First-principles data

According to r2SCAN, the (001) surface plane of tetragonal Ga1 Rh4 Sb3 Sr2 (P4̄m2) (terminated by a half layer of Sr, with Rh beneath) has a WF of 2.58 eV.
At the r2SCAN level, a nearest-neighbor Ge_Al–Y_Al pair in wurtzite AlN (P6₃mc) shows an association energy (positive if bound) for Ge_Al[+1] + Y_Al[0] ⇌ (Ge_Al–Y_Al)[+1] of 0.03 eV.
At the HSE06 level, a nearest-neighbor Sn_In–V_Zn pair in monoclinic Ga1 In1 O4 Zn1 (P2/m) (an ordered alloy) (remark: Sn_In–v_Zn can rearrange into a lower defect) shows an association energy (positive if bound) for Fermi level in the middle of the gap of 0.71 eV and an association energy (positive if bound) for Fermi level at the conduction band minimum of 0.71 eV.
At the HSE06 level, a nearest-neighbor C_O–S_O pair in α-quartz SiO₂ (remark: C_O–S_O(-1) has rearranged away from the named sites; C_O–S_O(-2) has rearranged away from the named sites) shows a (-2/-1) defect level above the top of the valence band of 5.12 eV and a (-2/-1) defect level below the bottom of the conduction band of 2.66 eV.
At the r2SCAN level, the (110) surface plane of tetragonal Al2 Fe1 Ni1 (P4/mmm) (terminated by a half layer of FeNi, with 2 Al beneath) shows a Δz of surface Fe (positive away from the slab center) of 0.06 Å and a Δz of surface Ni (positive away from the slab center) of -0.16 Å.
At the r²SCAN+rVV10 with HSE06 band edges level, F on Te's site in wurtzite CdTe (P63mc) shows a (-1/+1) defect level above the top of the valence band of 1.15 eV and a (-1/+1) defect level below the bottom of the conduction band of 0.46 eV.
At the r2SCAN level, a random alloy of Ru0.75Re0.25 (P63/mmc) shows an atomic volume of 13.8 Å3/atom.
At the r2SCAN level, an isolated Si solute atom in cubic Ba2 O6 Ru1 Zr1 (Fm3̄m) (remark: it replaces Ru; with a chemical potential of -1.92 eV for the replaced atom) shows a solution enthalpy referenced to the pure solute element of -6.09 eV.
According to r²SCAN+rVV10 with HSE06 band edges, V_Ge in monoclinic As3 Ge1 Si2 (C2/m) (in the growth that favours it most) (remark: further charges may be stable) has a formation energy (EF = Eg/2) of 1.90 eV.
At the r2SCAN level, the (001) surface of Fe2AlGe (P4/mmm) (ending in half a plane of Fe over AlGe) shows a mean in-plane tensile surface stress of -1.0 N/m.
At the HSE06 level, Mn_Zn in monoclinic Ba1 O8 P2 Zn2 (P2₁/c) (site 4e at 0.43 0.07 0.71) (remark: further charges may be stable) shows a (+1/+2) defect level above the top of the valence band of 0.13 eV, a (+1/+2) defect level below the bottom of the conduction band of 5.98 eV, a (0/+1) defect level above the top of the valence band of 1.87 eV and a (0/+1) defect level below the bottom of the conduction band of 4.24 eV.
According to r²SCAN with HSE06 band edges, Mgᵢ in bixbyite Dy₂O₃ (in the growth that favours it most) has a formation energy (EF = Eg/2) of -0.17 eV.
According to r2SCAN, the (210) surface plane of cubic SrRuO₃ (Pm3̄m) (RuO₂-terminated, with SrO beneath) has a WF of 5.01 eV. When SrRuO3 (Pnma) is measured, the work function is 5.3 eV (approximate value).
According to r²SCAN+rVV10 with HSE06 band edges, Se vacancy in K2AgAs3Se6 (P21/c) (site 4e at 0.09 0.22 0.06) (remark: further charges may be stable) has a (0/+1) defect level above the top of the valence band of 0.69 eV and a (0/+1) defect level below the bottom of the conduction band of 1.45 eV.
At the r2SCAN level, the (001) surface of La3V2N6 (I4/mmm) (ending in N over La) shows a mean in-plane tensile surface stress of 1.3 N/m.
According to r2SCAN, rhombohedral Ni4 O8 Zn1 (R3̄m) has a distance between the nearest nickel and oxygen atoms of 1.86 Å and a distance between the nearest zinc and oxygen atoms of 2.11 Å.